polar Pca2₁ Hf0.5Zr0.5O2 containing Zn on 3.12% of cation sites together with compensating O-site vacancies on 1.56% of O sites, (111) film at -2% biaxial strain, one quasi-random Zr16Hf15ZnO63 cell, uniform polarization reversal through the tetragonal structure
functional: LDA
remark: the same calculation in r2SCAN+rVV10 missed its lab check; the tetragonal structure is distorted; real films switch at far lower fields
E_c (intrinsic, max. path slope, forward): 12.3 MV/cm
E_c,int from the path's maximum slope, backward direction: 8.1 MV/cm

shorted capacitor of tetragonal (P4mm) PbTiO3 (001) on SrO-ended SrRuO3(001) and under Pd(001), 17 cation planes thick, ending in TiO2, cubic perovskite SrRuO3 and fcc Pd strained to fit the film, abrupt single-domain model, polarized away from the top interface, planes counted from the interface that the polarization points away from
functional: r2SCAN+rVV10
remark: not checked against measurements
layer-projected DOS at the Fermi energy, cation layer 7: 6e-06 per eV per cation
layer-projected DOS at the Fermi energy, cation layer 8: 8.9e-06 per eV per cation
layer-projected DOS at the Fermi energy, cation layer 9: 1.3e-05 per eV per cation
layer-projected DOS at the Fermi energy, cation layer 10: 7e-05 per eV per cation
layer-projected DOS at the Fermi energy, cation layer 11: 0.0013 per eV per cation
layer-projected DOS at the Fermi energy, cation layer 12: 0.00069 per eV per cation

elementary step CH3CH2OH* → CH3CH2O* + H* on CO-covered Ir(111) with 7.8 preadsorbed CO per nm², 1.03 nm² cell
functional: optB88-vdW//rev-vdW-DF2
remark: the same calculation in rev-vdW-DF2 missed its lab check on clean surfaces' barriers; the layer rearranges into a higher form than its reference, and a lower one may exist
transition-state energy relative to the adsorbed reactant: 0.80 eV
E_a of the reverse step, with the products adsorbed apart as the reference: 0.59 eV
coverage-induced shift of the transition-state energy from its clean-surface value, both relative to the gas phase: 0.25 eV

amorphous LaAlO3, reaction Al-O + H2O → Al-OH + H-O of one molecule with one Al-O bond, at one 1.73 Å bond picked as typical, with the attacked Al bonded to 4 O, and the leaving O to 2 Al and 2 La at angles of 84°, 118° and 131° to the bond
functional: rev-vdW-DF2 on r2SCAN+rVV10 geometries
remark: not checked against measurements; a learned potential made the glass; other bonds change too; the search is unsure in glasses with a metal
ΔE(free molecule + empty glass → pre-reaction complex): -0.22 eV

a-In-Ga-Zn-O (In:Ga:Zn = 2:3:1) containing an O_i defect, at a site where it rests at charge 0 as a peroxide ion, with O bonded to Ga at 2.09 Å, In at 2.26 Å, In at 2.42 Å, and O bonded to In at 2.18 Å, In at 2.28 Å, Fermi level at the conduction band minimum, against ½O2
functional: HSE06 (relaxed in HSE06)
remark: a learned potential made the glass; not checked against measurements, and a related check on crystals missed; one site in one model; includes a lasting rearrangement of the glass; a lower form of another sort isn't counted
E_form, charge state -1: 0.15 eV

SiH2I2 adsorbed on Ni/Si-terminated NiSi(111) precovered with 5.2 I per nm², 1.16 nm² cell
functional: optB88-vdW//rev-vdW-DF2
remark: the same calculation in rev-vdW-DF2 missed its lab check on clean surfaces; it may split as it lands
adsorbate binding energy (negative = attractive): -0.55 eV

amorphous Ga-Zn mixed oxide with a molar Ga-to-Zn ratio of 1:1, O atom (neighbours Ga at 1.89 Å (which has 5 O), Ga at 1.91 Å (5 O), Zn at 2.09 Å (4 O), Zn at 2.32 Å (5 O); 3.71 Å from the defect) at an O vacancy (charge +2; the missing O was bonded to 1 Ga and 3 Zn; nearest metals Ga at 2.1 Å, Zn at 2.7 Å, Zn at 2.8 Å, Zn at 2.9 Å and Ga at 3.2 Å), 1 eV broadening, energy scale calibrated to ZnO's measured peak
functional: r2SCAN with half a core hole
remark: not checked against measurements; a learned potential made the glass; includes a lasting rearrangement of the glass
O K-edge XAS peak cross-section (1st of 2 peaks): 1.37 Mb
O K-edge XAS peak cross-section (peak 2 of 2): 0.82 Mb

clean Rh(111), C atom (bonded to H, 2 C and Co, and to Rh of the surface) of intact adsorbed CoCp2, coverage 1.01 per nm²
functional: RPBE ΔSCF on r2SCAN+rVV10 geometries
remark: not checked against measurements; partly dissociated, with a bond stretched by over 18%; includes a rearrangement of the slab
work-function-corrected C 1s binding energy shift vs. C with 4 bonded H neighbours in CH4 vapour (Φ of the adsorbate-free surface added): -1.49 eV

CH3CH2CH2N(CH3)CH3* on Al-terminated Ni2Al3(10-11)
functional: detailed balance with unit sticking on r2SCAN+rVV10//rev-vdW-DF2
remark: the same calculation in rev-vdW-DF2 missed its lab check on binding energies
log10 of the desorption rate constant in s⁻¹ at 200 °C: 5.5
log10 of the desorption rate constant in s⁻¹ at 300 °C: 7.5
log10 of the desorption rate constant in s⁻¹ at 400 °C: 9.0

orthorhombic Hf0.5Zr0.5O2(100)/amorphous Al2O3 stack, Al atom (bonded to 5 O at 1.80 to 1.90 Å; 2.3 Å from the defect's centre; 0.8 Å into the amorphous Al2O3 from the interface) at an O vacancy (charge 0; at the interface) in a stack
functional: r2SCAN ΔSCF on HSE06 geometries
remark: atoms' shifts narrowly missed their lab check; one small model of the interface; the alloy is an ordered stand-in; the frozen core made Al's shifts 12% off in test molecules
Al 2p binding energy shift with respect to the same atom without the defect: -0.08 eV

Ru (P63/mmc), Cu-H pair (Cu on Ru's site and interstitial H), 96-site supercell, 3.28 Å apart, sharing 3 host neighbours, H beside 6 Ru
functional: r2SCAN
change in relaxation volume upon pair formation: -0.1 Å3
largest shift in position of any host atom: 0.06 Å
QTAIM atomic charge q(Cu): 0.06 e
d_min(Cu-Ru): 2.65 Å
Cu off-site displacement: 0.01 Å
QTAIM atomic charge q(H): -0.21 e

aqueous cleavage of the Si-H bond of SiH(NH2)2-H (a cluster model of hydrogen-rich nitride or polysilazane) by F⁻, 3 further explicit waters, etchant at 1 mol/L, associative path
functional: DLPNO-CCSD(T)/CBS//B3LYP-D4 plus ωB97M-V/SMD solvation
remark: this method missed its lab check; the change with temperature is unreliable
per-bond log10 TST rate (rate in s⁻¹) for 1 M etchant at T = 80 °C: -2.8

AlAs (F-43m), magnesium on the aluminum sublattice at the As-core 90° Shockley partial dislocation, Burgers vector 1/6⟨112⟩, line along ⟨110⟩, glide plane (111), core structure: glide set, with the double-period reconstruction, one defect per 16.1 Å of line
functional: r2SCAN
remark: this method missed its lab check in Si; includes the potential of a charged line, which depends on the cell
E_b to the dislocation (q = -1, E_b > 0 attractive): 0.80 eV

a-Si3N4 whose surface holds 4.3 F and 4.3 NH per nm², Cl atom (bonded to B; one of 3 alike) of intact adsorbed BCl3, coverage 0.86 per nm²
functional: r2SCAN on r2SCAN+rVV10 geometries
remark: one small patch, and a learned potential made the glass; the surface is metastable, as it has a lower form
Q_Bader of Cl (ground state): -0.72 e
final-state partial charge on Cl from Bader analysis, including the charge of the core hole: 0.04 e
ΔN_Bader of the adsorbate (core-hole state minus ground state, overestimates charge transfer): 0.12
max–min spread in initial-state Cl 2p3/2 chemical shifts among like atoms: 0.39 eV

the intermediate in the aqueous oxidation of the Si-Ge bond of Si(GeH3)2(OH)-GeH3 (a cluster model of SiGe) by H2SO5, 3 further explicit waters, etchant at 1 mol/L, its parts already together, multistep oxidation; at this point: adduct
functional: ωB97M-V/SMD//B3LYP-D4
Si-Ge Wiberg bond order (bond to the leaving group): 0.96
q_IAO(central Si): 0.53 e
charge of the departing Ge atom in the intrinsic atomic orbital basis: 0.24 e

HfZrO4 (Pc), C on O's site next to Y on Zr's site, polar orthorhombic phase, Hf and Zr in alternate (001) planes, charge +2, at a 4-fold site of O, C1 symmetry, local vibrational mode: the highest of 2
functional: PBEsol at r2SCAN's lattice
remark: its lab check passed, but had no case like this
harmonic vibrational frequency: 1043 cm^-1

β-Ga2O3, Nb dopant on a Ga site (NbGa), on the Ga site with 6 O neighbours at a mean 2.00 Å, net spin 0 μB at charge +2 and 1 μB at charge +1
functional: DD-r2SCAN
remark: such barriers missed their lab check, and real ones can be far lower
classical electron capture barrier at charge +2 from the configuration coordinate diagram: 0.13 eV
electron capture barrier from Marcus theory (initial charge state +2): 0.13 eV

bare θ-TaN(0001), Ta termination, ordered monolayer of the carboxylic acid C19H38O2 (R-COOH → RCOO* + ½ H2, R = octadecyl)
functional: r2SCAN+rVV10 on rev-vdW-DF2 geometries
remark: not checked against measurements; the uncoated surface has a lower, rebuilt form; a small difference, which magnifies errors; at one density or more, a carboxylate has bent over, and binds through its carbon too
reaction energy ΔE_r per molecule inserted into the monolayer (from 4.48 to 5.38 molecules/nm², negative if downhill): -2.2 eV

amorphous indium gallium zinc oxide with an atomic ratio of In:Ga:Zn = 1:3:6, Ga atom (bonded to 4 O; 2.63 Å from the defect) at interstitial H (charge -1; as a hydroxyl; nearest metals Zn at 2.4 Å, Zn at 2.4 Å, Ga at 2.6 Å, In at 2.7 Å and Ga at 3.0 Å)
functional: HSE06 on r2SCAN geometries
remark: such values missed their lab check; a learned potential made the glass; metals trap two of the electrons, and in HSE06 such forms are almost never as stable as charge +1; includes a lasting rearrangement of the glass
⁷¹Ga C_Q: -6.3 MHz

α-cristobalite SiO2(101) surface with 4.9 single silanol groups per nm², surface O atom (bonded to H and Si, and to Al of the adsorbate; 0.1 Å below the adsorbate-free surface's top heavy atom) beside the adsorbed product of the step O-AlEt2* → O-AlHEt* + CH2=CH2 (earlier: AlEt3 monomer binds at O-H and loses Et as C2H6), coverage 0.61 per nm²
functional: PBEsol ΔSCF on r2SCAN+rVV10 geometries
remark: its lab check passed, but had no case like this; the product may have lower forms
O 1s binding energy (referenced to the vacuum level of the adsorbate-free surface, calibrated to one measured line): 539.86 eV
ΔE_B(O 1s) relative to the substrate line: 1.91 eV

wurtzite ZnO (P63mc), S migration by the interstitial mechanism, path: the lowest for long-range travel within one plane, charge +2
functional: r2SCAN
remark: a rival form or path lies close; not checked against measurements
minimum eigenvalue of ΔP_ij = P_ij(saddle) − ⟨P_ij(ground state)⟩, averaged over orientations, P being the elastic dipole tensor (positive for expansion): -8.1 eV
ΔP_2 (ΔP_1 ≤ ΔP_2 ≤ ΔP_3), principal values of the saddle-point elastic dipole minus the orientation-averaged ground-state dipole, positive = expansive: -5.2 eV
max. principal value of the migration dipole tensor, transition state minus orientational average of the ground state (> 0 for expansion): -2.2 eV

hafnon (HfSiO4), F dopant on an O site adjacent to a Ti dopant on a Hf site (FO–TiHf), in its lowest form at each charge
functional: DD-r2SCAN
remark: the supercell may bias an open shell's anisotropy; not checked against measurements
∂E^f/∂ε_biax, (001) plane, tensile ε > 0, q = -1, E_F = VBM: -129 meV/%
minimum ∂E_form/∂ε over orientations, uniaxial tension along [100] with lateral relaxation, charge state -1, Fermi level at E_v: -95 meV/%
maximum strain derivative of the defect formation energy over orientations, uniaxial tension along [100], charge state -1, Fermi level at the VBM: -27 meV/%

antisite titanium on the silicon sublattice of TiSi at 5.0 Å depth from the Si/Ti-terminated (210) surface, axes b < c < a
functional: BEEF-vdW on rescaled rev-vdW-DF2 geometries
remark: the same calculation in rev-vdW-DF2 missed its lab check on pure metals
substitutional energy of Ti at the Si site (μ_Ti and μ_Si from the pure solids): 2.66 eV

alpha-Al2O3, C dopant on an Al site adjacent to an Y dopant on an Al site (CAl–YAl), in its lowest form at each charge
functional: HSE06
remark: the supercell may bias an open shell's anisotropy; a charge isn't stable at this strain; not checked against measurements
thermodynamic transition level ε(+1/0) relative to the valence band maximum under +2% biaxial strain in the (001) plane: 4.702 eV

2H-stacked MoSe2 (P63/mmc) in which oxygen substitutes for 2.08% of the selenium atoms (impurity density 6.7×10²⁰ cm⁻³), bulk layered crystal, periodic array of neutral dopants, at the undoped r2SCAN+rVV10 lattice, no spin-orbit coupling
functional: HSE06 on r2SCAN+rVV10 geometries
remark: not checked against measurements
valence-band shift ΔE_v relative to the undoped crystal, aligned at the host cores: 0.036 eV
retained spectral weight at the valence band maximum (VBM): 96 %
O-projected weight of the valence-band edge: 1.2 %
ΔE_CBM (doped minus undoped, host cores aligned): 0.035 eV
Bloch character retained by the conduction band edge: 90 %
O contribution to the conduction band minimum: 0.2 %

gas-phase reaction GaMe2(iPr) → GaHMe2 + propene
functional: transition-state theory on PBE0-D3(BJ)
remark: not checked against measurements
log10 k_uni (s⁻¹) in the high-pressure limit at 300 °C: -0.4
log10 k_uni (s⁻¹) in the high-pressure limit at 400 °C: 1.6

amorphous indium gallium zinc oxide with an atomic ratio of In:Ga:Zn = 1:3:2, O atom (bonded to 2 Ga and 1 Zn; 3.78 Å from the defect) at interstitial H (charge -1; as H on metal; nearest metals Ga at 1.6 Å, Zn at 2.3 Å, Zn at 2.4 Å, Ga at 2.7 Å and Zn at 3.1 Å)
functional: r2SCAN
remark: such values missed their lab check; a learned potential made the glass; usually not the lowest form at this charge
electric quadrupole coupling constant C_Q of the O-17 nucleus: 5.32 MHz
asymmetry parameter η of the electric field gradient tensor: 0.30

Re (P6_3/mmc), unsupported (10-10) film with a thickness of 3.11 nm, made, 26 atomic layers, both faces Re-terminated and cut 0.80 Å above the next layer
functional: RPBE on rescaled r2SCAN geometries
density of states at the Fermi level: 0.838 states/(eV atom)

gas-phase ligand exchange Ir(EtCp)(cod) + AlCl3 → Ir(cod)Cl + Al(EtCp)Cl2, cod: 1,5-cyclooctadiene
functional: ωB97X-D3(BJ)
entropy of reaction at 298 K and 1 bar: 34.5 J/(mol K)
ΣZPE(products) − ΣZPE(reactants): -0.5 kJ/mol

(110) superlattice composed of the perovskites BaTiO3 and BaZrO3, 3 and 1 cation planes in turn, stress-free, space group Pmm2
functional: PBEsol
remark: not checked against measurements
lowest optical phonon frequency ω(Γ) for the 40-atom cell with no LO-TO correction: 81 cm^-1
frequency of the highest zone-center optical mode (40 atoms per cell, no LO/TO splitting): 798 cm^-1

Ni(111) whose terrace holds 1.2 I atoms per nm², etch step *Ni + *I → NiI(g) (the Ni is an adatom, and takes I from the terrace), 0.83 nm² cell
functional: rev-vdW-DF2//r2SCAN+rVV10
remark: not checked against measurements; its electronic state is in doubt; the open-shell product is less sure
effective barrier including desorption, defined as the largest rise from any state to a later state: 3.65 eV

SiH2Cl2 adsorbed on diamond(111), with one H on each top C atom, coverage 1.14 per nm², intact
functional: r2SCAN+rVV10
Bader charge on the adsorbate (net, positive for electron loss): -0.01 e
adsorption-induced vacuum level shift: -0.15 eV